r2SCAN meta-GGA gives Si_C⁰ (site 8 of 8) in MoSi₃C₄ [Cm] (32 atoms/cell) a DOS within ~0.4 eV of EF of 0.183 states/eV per atom.
DFT (PBEsol) gives Si₈Ge₇C [Pm] a DOS within ~0.4 eV of EF of 0.079 states/eV per atom.
r2SCAN+rVV10 gives Cu substituting for Ga in B2 CoGa [Pm-3m] (1 in 16) a DOS within ~0.4 eV of EF of 0.500 states/eV per atom.
DFT (PBEsol) gives V_Cu⁰ (6-fold site) in CaCu5-type Cu₅La (36 atoms/cell) a DOS within ~0.4 eV of EF of 0.624 states/eV per atom.
DFT (PBE) gives Ni_Fe in FeLiP [P4/nmm] (on 1 of 8 sublattice sites) a DOS within ~0.4 eV of EF of 0.377 states/eV per atom.
r2SCAN meta-GGA gives Al₆MoTi [C2/m] a DOS within ~0.4 eV of EF of 0.251 states/eV per atom.
DFT-LDA gives a neutral Hf vacancy in CaHfNi2C2 [P-4m2] (24-atom cell) a DOS within ~0.4 eV of EF of 0.452 states/eV per atom.
DFT (PBE) predicts that Cu₂LaGe₂ [I4/mmm] has a DOS within ~0.4 eV of EF of 0.281 states/eV per atom.
DFT (PBEsol) gives CdSr₂BaGe₄Si [Cm] a DOS within ~0.4 eV of EF of 0.275 states/eV per atom and a formation energy referenced to the Cm phases of Sr₃CdGe₄Si and Ba₃CdGe₄Si of 12.16 meV atom⁻¹.
DFT (PBEsol) gives C15 HfFe2 [Fd-3m] a DOS within ~0.4 eV of EF of 0.751 states/eV per atom, a degree of spin polarisation around EF of -7.16 % and a maximum atom-resolved spin moment of 1.864 μ_B.
DFT (PBE) predicts that Al₂CuRu [Amm2] has a DOS within ~0.4 eV of EF of 0.326 states/eV per atom.
r2SCAN meta-GGA predicts that L12 Zn₃Nb [Pm-3m] has a DOS within ~0.4 eV of EF of 0.333 states/eV per atom.